Computed values

Calculations on MoTaAs3 (C2/m) with PET-MAD-S 1.6 (machine-learned potential) yield a volume of 18.5 Å³ per atom.
Calculations on Sr2HfZrO6 (P4/mmm) (at 2 GPa) with PBEsol yield a calculated smallest direct gap of 3.696 eV.
Calculations on MgZnO2 (P-4m2) (+1.2% biaxial strain in the (001) plane) with optB88-vdW yield an electron effective mass of 0.26 electron masses.
Calculations on NbSi5C6 (P3m1) (+0.8% (0001) biaxial strain) with r2SCAN yield a volume of 11.1 Å³ per atom.
Calculations on HfAuTeSe (R3m) (at 8 GPa) with revTPSS yield a density of states within about 0.2 eV of the Fermi level of 0.583 states/eV per atom and a mean Fermi velocity of 5.059 10⁵ m/s.
With MACE-MPA-0 (machine-learned potential), we obtain for MgLu2O4 (I4/mmm) a volume of 11.5 Å³ per atom.
With GFN1-xTB (tight binding), we obtain for GeSi2 (Imm2) (remark: without LO-TO splitting) a highest zone-center phonon of 433 cm⁻¹.
With PBE, we obtain for Li2CoCl4 (Cmmm) (-1.5% biaxial strain in the (001) plane) a calculated band gap of 0.40 eV.
Calculations on RhCo (Imma) with SevenNet-l3i5 (machine-learned potential) yield a formation energy of 0.10 eV per atom.
Calculations on SnMoS2Se2 (P-6m2) (+3% (0001) biaxial strain, out-of-plane dimension fixed) with rev-vdW-DF2 yield a lowest optical phonon at the zone centre (negative if imaginary) of -73.24 cm⁻¹.
With LDA, we obtain for ZrMo3N4 (P-3m1) (at 6 GPa) a calculated band gap of 0.00 eV.
With PBE0@PBE, we obtain for InGaSe2 (R3m) ([1-100] axis strained uniaxially by +3%) (remark: doubtful: a single step from semilocal orbitals may not be sound here) a calculated smallest direct gap of 1.201 eV.